BaSrTi2O6 (R3m), -1% biaxial strain in the (0001) plane by DFT (PBE) => strain perpendicular to the (0001) plane 0.393 %
Nb$_{3}$V$_{3}$Sn$_{2}$ (R32), (0001) biaxial strain, ε = -0.8% by DFT (LDA) => strain perpendicular to the (0001) plane 1.028 %
SiGe (P3m1), (0001) biaxial strain, ε = +0.8% by DFT (PBE) => strain perpendicular to the (0001) plane -0.253 %
HfZrSnS$_{6}$ (P3m1), (0001) biaxial strain, ε = +0.75% by PBE+D3(BJ) => strain perpendicular to the (0001) plane -0.381 %
GeSi$_{9}$ (R3m), (0001) biaxial strain, ε = -0.75% by DFT (PBE) => strain perpendicular to the (0001) plane 0.299 %
Au$_{3}$Cu$_{5}$Sb$_{8}$ (P-3m1), (0001) biaxial strain, ε = +2% by DFT (r2SCAN) => strain perpendicular to the (0001) plane -1.732 %
IrPtO$_{4}$ (P-3m1), (0001) biaxial strain, ε = -0.8% by PBE+D3(BJ) => strain perpendicular to the (0001) plane 0.921 %
Sn$_{2}$GeSeTe$_{2}$ (P-3m1), (0001) biaxial strain, ε = -0.8% by DFT (PBEsol) => strain perpendicular to the (0001) plane 0.862 %
Ge2SbGaTe5 (P3m1), -1.6% biaxial strain in the (0001) plane by rev-vdW-DF2 => strain perpendicular to the (0001) plane 1.739 %
MoPt (P-6m2), (0001) biaxial strain, ε = -3% by DFT (PBEsol) => strain perpendicular to the (0001) plane 2.304 %
Ge$_{3}$Si$_{3}$N$_{8}$ (P31c), (0001) biaxial strain, ε = +1% by DFT (r2SCAN) => strain perpendicular to the (0001) plane -0.548 %
InAlO$_{3}$ (R3c), (0001) biaxial strain, ε = -2% by DFT (PBE) => strain perpendicular to the (0001) plane 1.404 %
BeZnS2 (P3m1), +3% biaxial strain in the (0001) plane by DFT (PBE) => strain perpendicular to the (0001) plane -1.300 %
HfSnSSe$_{3}$ (P3m1), (0001) biaxial strain, ε = +3% by PBE+D3(BJ) => strain perpendicular to the (0001) plane -1.839 %
TiTa$_{2}$Nb$_{3}$N$_{6}$ (P3m1), (0001) biaxial strain, ε = +0.8% by DFT (r2SCAN) => strain perpendicular to the (0001) plane -0.253 %
Al$_{6}$ScInN$_{8}$ (R-3m), (0001) biaxial strain, ε = -1% by DFT (PBE) => strain perpendicular to the (0001) plane 0.257 %